Simulation summary

| Crystal | System | Functional | Remark | Harmonic frequency [cm-1] | Harmonic frequency with H replaced by D [cm-1] |
|---|---|---|---|---|---|
| amorphous InGaZnO4 with 6.9 OH per nm² | band of the torsion of OH bonded to Ga (one mode per cell) at the reacting site before the step O-H* + MoO2Cl2 → O-MoO2Cl* + HCl, 1.2 nm² cell | r2SCAN+rVV10 | such values missed their lab check in r2SCAN+rVV10; one small patch, and a learned potential made the glass | 522 | 381 |